Simulation summary

Calculations on rhombohedral MgIr₃Si₇ (R-3c, No. 167) (r2SCAN structure) with HSE06 yield a Sharvin conductance per unit area through the (0001) plane of 0.265 ×10¹⁵ S/m², a Sharvin conductance per unit area through the (10-10) plane of 0.282 ×10¹⁵ S/m², a Sharvin conductance per unit area through the (11-20) plane of 0.282 ×10¹⁵ S/m² and a Sharvin conductance per unit area through the (10-11) plane of 0.286 ×10¹⁵ S/m².
With HSE06, we obtain for CrB-type niobium monoboride (Cmcm, No. 63) (r2SCAN structure, axes c < a < b) a Sharvin conductance per unit area through the (111) plane of 0.497 ×10¹⁵ S/m².
With HSE06, we obtain for tetragonal PtTl₂ (I4/mcm, No. 140) (r2SCAN structure) a Sharvin conductance per unit area through the (001) plane of 0.425 ×10¹⁵ S/m², a Sharvin conductance per unit area through the (100) plane of 0.531 ×10¹⁵ S/m², a Sharvin conductance per unit area through the (110) plane of 0.502 ×10¹⁵ S/m², a Sharvin conductance per unit area through the (101) plane of 0.443 ×10¹⁵ S/m² and a Sharvin conductance per unit area through the (111) plane of 0.472 ×10¹⁵ S/m².
Calculations on orthorhombic YNi₄Si (Cmmm, No. 65) (r2SCAN structure, axes c < a < b) with r²SCAN + SOC yield a Sharvin conductance per unit area through the (001) plane of 0.677 ×10¹⁵ S/m², a Sharvin conductance per unit area through the (100) plane of 0.577 ×10¹⁵ S/m², a Sharvin conductance per unit area through the (010) plane of 0.725 ×10¹⁵ S/m², a Sharvin conductance per unit area through the (110) plane of 0.608 ×10¹⁵ S/m², a Sharvin conductance per unit area through the (101) plane of 0.643 ×10¹⁵ S/m² and a Sharvin conductance per unit area through the (011) plane of 0.714 ×10¹⁵ S/m².